Computed values

Formula & Space group & System & Theory & Remark & E$_{surf}$ [J m⁻²] & observed \\
\hline
tetragonal NbRu$_{2}$Al(110) slab & P4/mmm & 6.6 Å film & PBE & - & 2.29 & - \\
tetragonal CaLi$_{2}$(100) slab & I4/mmm & 9.5 Å film & MACE-MPA-0 (machine-learned potential) & - & 0.44 & - \\
monoclinic Ag$_{2}$CuSn(010) slab & P2$_{1}$/m & 9.1 Å film & PBEsol & - & 0.81 & - \\
monoclinic AgAsO$_{2}$(001) slab & C2 & 12.6 Å film & AM05 & - & 0.32 & - \\
tetragonal ordered Sc$_{0.5}$Al$_{0.5}$N(110) slab & P4/mmm & 4.3 Å film & PBE & - & 1.02 & - \\
orthorhombic MgCd$_{2}$S$_{3}$(100) slab & Pmn2$_{1}$ & 8.2 Å film & PET-MAD-S 1.6 (machine-learned potential) & - & 0.52 & - \\
Sr2HfZrO6 & I4/m & (100) surface, 5.8 Å film & MACE-MPA-0+D3(BJ) (machine-learned potential) & - & 1.26 & - \\
B2 PtAl(110) slab & Pm$\bar{3}$m & 4.3 Å film & SevenNet-l3i5 (machine-learned potential) & - & 0.95 & - \\
trigonal PdTeSe(11$\bar{2}$0) slab & P3m1 & 3.9 Å film & PET-OMAD-S (machine-learned potential) & - & 0.57 & - \\
β-Ga2Se3 & Cc & (010) surface, 11.7 Å film & PBE & doubtful: it includes the strain energy of another functional's geometry & 0.34 & - \\
Rh2O3(II)-type In$_{2}$O$_{3}$(100) slab & - & 11.9 Å film & PET-OMat-S (machine-learned potential) & - & 1.00 & - \\
beta-FeB(001) slab & - & 7.9 Å film & r²SCAN & doubtful: it includes the strain energy of another functional's geometry & 2.41 & - \\
cubic Ta$_{4}$InTe$_{4}$Se$_{4}$(001) slab & F$\bar{4}$3m & 16.8 Å film & PET-OMat-S (machine-learned potential) & - & 0.18 & - \\
monoclinic ordered Sn$_{0.25}$Ge$_{0.75}$Te(010) slab & Cm & 10.6 Å film & PET-OMAD-S (machine-learned potential) & - & 0.45 & - \\
L12 VPt$_{3}$(111) slab & - & 9.1 Å film & PET-OMat-S (machine-learned potential) & - & 1.56 & - \\
α-quartz SiO$_{2}$(0001) slab & P3$_{1}$21 & 12.7 Å film & SevenNet-0 (machine-learned potential) & - & 2.20 & SiO2 (quartz, P3121): mean surface energy 0.78 J/m² (powder) \\